Crystal & Space group & Case & Theory & Remark & Result \\
\hline
Pd6 Sc1 Ti1 & P4/mmm & - & PBEsol+SOC & doubtful & DOS near E_F (about ±0.2 eV) 0.551 states/eV per atom \\
Al1 Mo5 Ti1 & Fmm2 & - & HSE12 & - & DOS near E_F (about ±0.2 eV) 0.463 states/eV per atom \\
ZrCo2Sb2 & P-3m1 & at 3 GPa & AM05 & - & DOS near E_F (about ±0.2 eV) 0.807 states/eV per atom \\
Al2 Hf1 N5 Ti2 & R-3m & - & PBEsol & - & DOS near E_F (about ±0.2 eV) 0.252 states/eV per atom \\
Cr1 Cu1 Te2 & R-3m & at 8 GPa & HSE06 & doubtful: it relaxed to a cell whose proportions differ from the given one's by over 8% & DOS near E_F (about ±0.2 eV) 0.079 states/eV per atom; spin polarization near E_F 93.50 %; maximum local spin moment 3.183 Bohr magnetons \\
Co1 Ta7 & Pm-3 & +0.75% biaxial strain in the (001) plane & r2SCAN & - & DOS near E_F (about ±0.2 eV) 0.919 states/eV per atom; ΔE vs. the undeformed cell 2.036 meV per atom; average of the two in-plane principal stresses (tension taken as positive) 2.591 GPa \\
body-centered cubic Ge & Im-3m & - & MS2 & - & DOS near E_F (about ±0.2 eV) 0.470 states/eV per atom; average v_F 16.53 10⁵ m/s \\
Mg1 Pd1 Pt4 Sb1 & P4/mmm & -0.75% biaxial strain in the (001) plane & rev-vdW-DF2 & - & DOS near E_F (about ±0.2 eV) 0.367 states/eV per atom \\
NiAu2CuSn4 & C2/m & - & AM05 & - & DOS near E_F (about ±0.2 eV) 0.348 states/eV per atom \\
C1 Ta1 Ti2 & P63/mmc & - & r2SCAN+SOC & - & DOS near E_F (about ±0.2 eV) 0.899 states/eV per atom \\
Mn4 Ni5 & I4/mmm & - & r2SCAN & not the ground state & DOS near E_F (about ±0.2 eV) 0.604 states/eV per atom; spin polarization near E_F -46.01 %; polycrystalline shear modulus in the Voigt-Reuss-Hill approximation 69.76 GPa; Young's modulus (Voigt–Reuss–Hill average) 177.5 GPa; c11 255.5 GPa; c12 53.14 GPa \\
TaO2 & Fmm2 & - & rVV10 & - & DOS near E_F (about ±0.2 eV) 0.633 states/eV per atom; average v_F 2.159 10⁵ m/s \\
Cd1 Se1 Sn1 Te1 & P4/mmm & at 3 GPa & OFR2 & - & DOS near E_F (about ±0.2 eV) 0.166 states/eV per atom; average v_F 7.941 10⁵ m/s \\
Sb1 Sc1 Se1 Te2 & R-3m & - & mBEEF & - & DOS near E_F (about ±0.2 eV) 0.122 states/eV per atom \\
Yb2Sc2O & P4/mmm & at 8 GPa & r2SCAN-L & - & DOS near E_F (about ±0.2 eV) 1.198 states/eV per atom \\
Ag2 Si2 Sr1 & I4/mmm & +2% biaxial strain in the (001) plane & optB88-vdW & - & DOS near E_F (about ±0.2 eV) 0.322 states/eV per atom; ΔE vs. the undeformed cell 5.094 meV per atom; average of the two in-plane principal stresses (tension taken as positive) 1.959 GPa \\